{"compound": "Sr2Rh", "space_group": "I4/m", "system": "spin-orbit: if heavy", "method": "linear response in r2SCAN", "electron-phonon coupling constant": 0.24}
{"compound": "triclinic Sn7Ba4K2Sb2O24", "space_group": "P-1, no. 2", "method": "r2SCAN meta-GGA", "volume [Å³ per atom]": 16}
{"compound": "LiAuGa2Te4", "space_group": "I-42m", "system": "temperature: 300", "method": "Boltzmann equation in r2SCAN+rVV10", "lattice thermal conductivity (κxx + κyy + κzz)/3 at 300 K (r2SCAN, BTE) [W/(m K)]": 0.83, "smallest principal value of the lattice thermal conductivity tensor at 300 K from the Boltzmann transport equation with r²SCAN [W/(m K)]": 0.46, "lattice thermal conductivity anisotropy ratio κ_max/κ_min at 300 K (BTE, r2SCAN)": 2.23, "average phonon broadening relative to mode frequency at 300 K from the BTE with the r2SCAN functional [%]": 5.75, "coherence fraction κC/(κP + κC) at 300 K from r2SCAN BTE calculations [%]": 13.30}
{"compound": "Al2SeO6", "space_group": "P-31m", "system": "temperature: 300", "method": "r2SCAN meta-GGA", "κL along c at 300 K (r2SCAN-BTE) [W/(m K)]": 43.01}
{"compound": "cubic WZn3N4", "space_group": "P-43m, no. 215", "method": "r2SCAN meta-GGA", "modulus of rigidity (G) [GPa]": 68, "E-modulus [GPa]": 178}
{"compound": "monoclinic Ti2PoO6", "space_group": "C2, no. 5", "method": "r2SCANh", "calculated Eg^dir [eV]": 3.40, "calculated band gap in the presence of spin-orbit coupling [eV]": 2.36, "calculated density [g/cc]": 5.92, "energy relative to competing phases [meV atom⁻¹]": 3}
{"compound": "rhombohedral Bi9Te", "space_group": "R3m, no. 160", "method": "r2SCAN+rVV10", "volume [Å³ per atom]": 35}
{"compound": "Fe3Co3Rh2", "space_group": "P4/mmm", "system": "(110) surface", "method": "r2SCAN meta-GGA", "work function [eV]": 4.8}
{"compound": "HfBeSi", "space_group": "P63/mmc", "method": "r2SCAN meta-GGA", "calculated density [g/cc]": 8.53, "energy relative to competing phases [meV atom⁻¹]": -89, "crystal binding energy relative to isolated atoms [eV/atom]": 5.65, "total DOS at the Fermi energy [per eV per atom]": 0.12}
{"compound": "WMoO6", "space_group": "P1", "method": "r2SCAN+U", "modulus of rigidity (G) [GPa]": 42, "E-modulus [GPa]": 94}
{"compound": "monoclinic CuCs3O3", "space_group": "C2/m, no. 12", "method": "r2SCAN+U", "total magnetic moment per atom [μ_B/atom]": 0.0}
{"compound": "WO3", "space_group": "P6", "method": "r2SCAN meta-GGA", "heat of formation [eV/atom]": -2.3, "experimental value": "WO3 (yellow, P21/c): formation enthalpy = -840 kJ/mol (298 K)"}
{"compound": "Th2Bi3Te", "space_group": "P4mm", "system": "spin-orbit: if heavy", "method": "the Boltzmann equation for a metal (on r2SCAN's electron-phonon coupling, with PBEsol's spin-orbit correction)", "resistivity due to electron-phonon scattering at 300 K [μΩ-cm]": 22.37, "r2SCAN electron-phonon resistivity at 300 K in the lowest-resistivity direction, including any SOC correction [μΩ-cm]": 15.02, "r2SCAN electrical resistivity anisotropy ratio (max/min, including any SOC correction)": 71.20, "r2SCAN electron mean free path at 300 K, including any spin-orbit correction [nm]": 11.7, "Drude momentum relaxation time of electrons at 300 K in r2SCAN, with any spin-orbit coupling correction included [fs]": 13.5, "r2SCAN square-wire resistivity ρ (w = 8 nm, T = 300 K, any SOC correction included) [μΩ-cm]": 39.2}
{"compound": "orthorhombic Al2PbTe4", "space_group": "Pccn, no. 56", "system": "temperature: 600, bands: hse06, carriers: holes, doping: 19", "method": "strained cells' levels (r2SCAN, without spin-orbit coupling)", "deformation potential E_def of the valence band [eV]": 1.5}
{"compound": "tetragonal Ga5CuHf2", "space_group": "P4/mmm, no. 123", "method": "r2SCAN meta-GGA", "ρel-ph (T = 300 K, lowest-resistivity direction) [μΩ-cm]": 10.57, "maximum-to-minimum directional resistivity ratio": 1.04, "electrical resistivity due to phonon scattering at 77 K, calculated with Ziman's formula and the r2SCAN functional [μΩ-cm]": 1.86, "temperature coefficient of resistivity (TCR) due to electron-phonon scattering at 300 K, calculated with r2SCAN [% per K]": 0.355, "r2SCAN Drude scattering time τ at 300 K [fs]": 12.9, "r2SCAN plasma frequency [eV]": 5.92}
{"compound": "monoclinic Cd2MgPI3", "space_group": "Pm, no. 6", "system": "(10-1) surface", "method": "r2SCAN+rVV10", "remark": "may be polar", "surface energy γ [J m⁻²]": 0.4}